## CaBa2As2 (space group Ibam, orthorhombic)
HSE06 results
calculated band gap: 1.1 eV